Simulation summary

HZO (Pc), strontium-scandium pair (Sr_Hf–Sc_Hf), polar orthorhombic phase, Hf and Zr in alternate (001) planes, charge 0, spin 1/2, about C1 symmetry, nucleus: O with 1 O at 2.08 Å, 2 Zr at 2.19 to 2.32 Å and 2 Hf at 2.20 to 2.25 Å, 2.08 Å from the atom with the most spin / r2SCAN on HSE06 geometries (remark: a lower, rearranged state exists) / quadrupole coupling eQVzz/h of ¹⁷O: -5.13 MHz / net spin on the atom (in its Voronoi cell): 0.343 electrons
NH₂/NH-terminated β-Si₃N₄(0001) (6.0 NH₂ nm⁻², 6.0 NH nm⁻²), band of the Mo-N stretch of N bonded to Mo and Si (mixed with the twist of NH2 bonded to two Si; Si-N stretch of N bonded to Mo and Si; one mode per cell) at the reacting site after the step N-MoF5* + N2H4 → N-MoF4(NHNH2)* + HF (earlier: MoF6 binds at N-H and loses F as HF; one surface proton had also moved), lateral cell size 1.5 nm² / r2SCAN+rVV10 (remark: the product may have lower forms) / mean length of the stretching bonds: 1.766 Å / Cartesian force constant between the bond's two atoms (along the bond): 32.7 eV/Å² / share of the named motion in the band: 31 %
freestanding (101)-oriented tetragonal Hf₀.₅Zr₀.₅O₂ (P42/nmc) thin film with a thickness of 6 cation layers, hkl referred to a 3.6×3.6×5.2 Å cell, Hf/Zr alternating planes, clean surfaces, 1 Zn substituting Hf and 1 O vacancy per 45 Å², dopants in cation layer 2 / LDA on r2SCAN+rVV10 geometries (remark: not checked against measurements; the doped film is only metastable) / solution energy (taking up wurtzite ZnO and giving off monoclinic HfO2): 0.650 eV per Zn / change on doping in the vacuum-level step (face near the dopants minus far face): -0.84 eV
a-In–Ga–Zn–O with cation ratio In:Ga:Zn = 1:1:4, In atom (bonded to 5 O; 3.56 Å from the defect) at an O vacancy (charge 0; the missing O was bonded to 4 Zn; nearest metals Zn at 1.6 Å, Zn at 1.9 Å, Zn at 1.9 Å, Zn at 3.0 Å and In at 3.6 Å) / r²SCAN (remark: not checked against measurements; a learned potential made the glass; with the core hole its sign may differ) / initial-state In 1s binding-energy shift (relative to its element's mean in the defect-free film): -0.06 eV / initial-state In 1s binding-energy shift (relative to the same atom without the defect): -0.12 eV
amorphous Ta2O5, reaction Ta-O + H2S → Ta-SH + H-O of one molecule with one Ta-O bond, lowest found in a search over such bonds / PBE0-D3(BJ) on r2SCAN+rVV10 geometries (remark: barely checked against measurements; a learned potential made the glass; probably about 0.2 eV too low, to judge by coupled cluster on molecules; the search is unsure in glasses with a metal; not counting bonds whose product is barely a minimum; the attacked bond doesn't fully break; a higher saddle may lie on the way) / transition-state energy (relative to the free gas and the empty glass): 0.69 eV
tungsten disilicide (I4/mmm), iron diffusing by the vacancy mechanism, replacing tungsten, with a tungsten-site vacancy as its partner / RPBE on r2SCAN geometries (remark: not checked against measurements; an upper bound; activation energies built on it missed their lab check) / migration barrier (within the (001) plane): 6.45 eV / upper bound on the migration barrier (in all three dimensions): 7.20 eV / top of the highest hop in which the guest moves (above the lowest guest-vacancy pair): 5.20 eV
clean GaAs(110), reaction PH3(g) → PH2* + H* (dissociative adsorption; PH2 goes to the Al atom and H to the As atom) at two bonded surface atoms (bare Al and bare As), 1.35 nm² cell / r2SCAN+rVV10 / P-Al distance at the transition state (a bond that the reaction forms): 2.38 Å / H-As distance at the transition state (a bond that the reaction forms): 1.74 Å / P-H distance at the transition state (a bond that the reaction breaks): 1.84 Å / lower bound on the transition state's imaginary frequency: 865 cm-1
monoclinic HfO2 (P21/c), C on O's site next to Sc on Hf's site, charge +1, spin 1, on the O site with 3 Hf at a mean 2.08 Å, about C1 symmetry, nucleus: O with 4 Hf at 2.11 to 2.26 Å, 2.56 Å from the atom with the most spin / HSE (remark: the ground state is unsure) / principal ¹⁷O hyperfine value (smallest in size): -5.39 MHz / principal ¹⁷O hyperfine value (middle in size): -5.47 MHz / principal ¹⁷O hyperfine value (largest in size): -12.0 MHz / core-polarization part of the isotropic ¹⁷O hyperfine coupling: 1.34 MHz
F/a-SiO₂ at 4.1 F atoms nm⁻², Si atom (bonded to 3 O and C) of intact adsorbed (3-aminopropyl)triethoxysilane, coverage 0.69 × 10¹⁴ cm⁻² / HSE06 ΔSCF on r2SCAN+rVV10 geometries (remark: its lab check passed, but had no case like this; one small patch, and a learned potential made the glass; the surface is metastable, as it has a lower form) / core-level Si 2p3/2 binding energy (from the vacuum level of the adsorbate-free surface, calibrated to one measured line): 107.61 eV / core-level Si 2p3/2 binding-energy shift (relative to the substrate's own line): -1.96 eV
amorphous HfO₂ capacitor with Ti₃AlC(001) electrodes, Ti atom (bonded to 1 C at 2.15 Å, 2 O at 2.22 to 2.28 Å and 2 Al at 2.93 to 3.14 Å; bonded to the added O; in the electrode's outer plane) at interstitial O (1.2 Å outside the electrode's outer plane) in a stack / PBEsol ΔSCF on r2SCAN geometries (remark: atoms' shifts narrowly missed their lab check; one small model of the interface; includes a wider rearrangement of the stack; the stack's own moments are left out) / core-level Ti 2p3/2 binding energy (from the Fermi level, calibrated to one measured line): 454.97 eV / core-level Ti 2p binding-energy shift (relative to the mean line inside the electrode without the defect): 0.35 eV / initial-state part of the Ti 2p shift (relative to the mean line inside the electrode without the defect): 0.54 eV / final-state (screening) part of the Ti 2p shift (relative to the mean line inside the electrode without the defect): -0.19 eV
amorphous gallium zinc oxide with an atomic Ga:Zn ratio of 1:1, O atom (bonded to 4 Zn; 2.95 Å from the defect) at an O vacancy (charge 0; the missing O was bonded to 2 Ga and 2 Zn; nearest metals Ga at 1.2 Å, Ga at 1.6 Å, Zn at 2.4 Å, Zn at 2.4 Å and Zn at 3.4 Å) / LAK on r2SCAN geometries (remark: such values missed their lab check; a learned potential made the glass) / quadrupole coupling C_Q of ¹⁷O: 2.58 MHz
P on Si's site with added H near the interface of SiO2 on the polar faces of 4H-SiC, 5.8 Å into the 4H-SiC from interface 1, the Si face, (0001), of 4H-SiC against SiO2 / HSE (remark: one site in one model; the passivant doesn't stay bonded at the defect; not checked against measurements) / binding energy (positive if bound) relative to interstitial H 7.0 Å into the 4H-SiC (Fermi level at the VBM of 4H-SiC): -0.40 eV / binding energy (positive if bound) relative to interstitial H 7.0 Å into the 4H-SiC (Fermi level at mid-gap of 4H-SiC): -0.02 eV / binding energy (positive if bound) relative to interstitial H 7.0 Å into the 4H-SiC (Fermi level at the CBM of 4H-SiC): 0.44 eV